Computed values

* C36H42Cr [C2]: r²SCAN+rVV10 distance to the next valence band of its spin 0.83 eV, distance to the valence top of the other spin 0.19 eV